Q: What does r2SCAN meta-GGA give for Ga2InIr5Y2 (P4/mbm)?
A: The states at the Fermi level is 0.41 per eV per atom.

Task: estimate the r2SCAN meta-GGA result for Ti2YZn9 (R-3m).
Answer: computed band gap 0.0 eV